crystal & symmetry & system & method & computed band gap E$_g$ [eV] & observed \\
\hline
cubic BaSrIn$_2$O$_6$ & Fm$\bar{3}$m & - & LDA (VWN) & 0.00 & - \\
B19 VPt & Pmma & +4.5% uniaxial strain along [001], other dimensions held & HSE06 & 0.00 & - \\
L12 Ni$_3$Si & - & - & PBEsol & 0.00 & band gap 0 eV (metallic, no gap) \\
Al2GaInN4 & P-42m & +2.4% biaxial strain in (110), no Poisson relaxation & TASK & 2.67 & - \\
orthorhombic CdHg$_2$Zn$_3$Te$_6$ & Pmm2 & - & TASK & 1.31 & - \\
orthorhombic GeSSe & I2$_1$2$_1$2$_1$ & - & HSE06 & 3.04 & - \\
trigonal In$_4$NAs$_2$Bi & P3m1 & - & r2SCAN & 0.00 & - \\
LaAuSn & P63mc & -1% biaxial strain in the (0001) plane & PBEsol & 0.00 & - \\
trigonal TeS$_2$ & P$\bar{3}$m1 & (0001)-plane biaxial strain: +1.5% & HSE06+D3(BJ) & 0.40 & - \\
tetragonal Sm$_2$ZnIn & P4/mmm & - & r2SCAN & 0.00 & - \\
hexagonal AlGa & P$\bar{6}$m2 & - & HSE06 & 0.00 & - \\
SrAgPO4 & I-4 & - & r2SCAN+D3(BJ) & 2.63 & - \\
hexagonal Ga$_5$Si & P$\bar{6}$2m & - & HSE06 & 0.00 & - \\
rhombohedral LuTlSe$_2$ & R$\bar{3}$m & - & optB88-vdW & 1.01 & - \\
3R-WS2 & R3m & -0.5% uniaxial strain along [11-20] & r2SCAN0 & 2.33 & unstrained WS2 (3R, R3m): optical gap 2.07 eV \\
cubic Ru$_4$Cu$_3$NiP$_4$ & P$\bar{4}$3m & keeping the Ru$_4$NiPd$_3$P$_4$ lattice & HSEsol & 0.00 & - \\
orthorhombic Cl & Cmce & - & HISS & 5.18 & - \\
GeS2 & I-42d & +2.4% biaxial strain in the (110) plane, other dimensions held & r2SCAN & 3.02 & unstrained GeS2 (phase not stated): band gap 3.4 eV \\
trigonal CsRbLiRhBr$_6$ & P3m1 & - & HSE06 & 2.82 & - \\
GaAl6P4As3 & R3m & - & HSE06 & 2.03 & - \\
orthorhombic Sc$_3$InN$_4$ & Pmmm & - & SCAN+rVV10 & 1.08 & - \\
tetragonal LaAu$_2$Ge$_2$ & I4/mmm & - & HISS & 0.00 & - \\
CdB2GeO6 & R-3 & on the lattice of MgB2GeO6 & GW (G0W0@r2SCAN) & 7.17 & - \\
tetragonal VCoGa$_2$ & P4/mmm & - & HSE06 & 0.00 & - \\
cubic Zr$_3$GeO$_8$ & P$\bar{4}$3m & - & GW (G0W0@LDA) & 5.74 & - \\
tetragonal ZrPdGe$_2$ & P4/nmm & keeping the ZrAuGe$_2$ lattice & HSE06 & 0.00 & - \\
tetragonal Sc$_3$Ru$_2$Zn & P4/mmm & - & HISS & 0.00 & - \\
HfPdNi2Ge2 & P4mm & +3% biaxial strain in the (001) plane & vdW-DF2 & 0.00 & - \\
tetragonal CsMg$_4$As$_3$ & P4/mmm & - & HSE06 & 1.81 & - \\
cubic Li$_3$PS$_4$ & I$\bar{4}$3m & - & SOGGA11-X & 4.95 & - \\
CsKRb2Li4Te4 & I4mm & - & ωB97X & 7.08 & - \\
tetragonal PbTiO3 & P4mm & +3.6% shear strain between [100] and [001] & PBE0-1/3 & 4.37 & - \\